First-principles data

* MnFe2Pt4Ni5 (Pmm2, orthorhombic), biaxial ε∥ = -1%, (100) plane: LDA magnetic moment 1.13 μB/atom
* Mn4Ir7Ge6 (Im-3m, cubic): PBE magnetic moment 0.00 μB/atom
* HgFeAl4Se8 (F-43m, cubic): r2SCAN+rVV10 magnetic moment 0.29 μB/atom
* Co (Im-3m): PBE magnetic moment 1.81 μB/atom [experiment: saturation moment per atom = 1.41 μB (bcc)]
* CuRh2O4 (Fd-3m, cubic): LDA magnetic moment 0.03 μB/atom
* ordered PbMnP0.5As0.5 (Pmm2, orthorhombic): MS2 magnetic moment 0.00 μB/atom
* VW2NbS8 (Pmm2): optB88-vdW magnetic moment 0.04 μB/atom
* Ni (Fm-3m): LDA magnetic moment 0.61 μB/atom [experiment: saturation moment per atom = 0.606 μB (at absolute zero)]
* Na2NiCl4 (I41/amd), +1.5% biaxial strain in the (001) plane: PBEsol magnetic moment 0.29 μB/atom
* manganese ditelluride (Pa-3, cubic): HSE06 magnetic moment 1.14 μB/atom
* ordered MnHg0.5Cd0.5 (Fm-3m, cubic), +2.4% uniaxial deformation along [111]: RPBE magnetic moment 0.00 μB/atom
* TiYTa2O8 (C2, monoclinic): PBEsol+U magnetic moment 0.08 μB/atom
* Hf2TiVO8 (Cmm2): PBEsol magnetic moment 0.08 μB/atom
* zirconium nickel tin (F-43m, cubic), lattice parameters set to ZrPtSn values: PBE magnetic moment 0.00 μB/atom
* Zr3TaFe8 (R3m, rhombohedral): PBE magnetic moment 1.02 μB/atom
* MoSn3S8 (R-3m, rhombohedral): HSE06 (remark: doubtful: a missing or small moment may come from starting with too little spin, or none) magnetic moment 0.00 μB/atom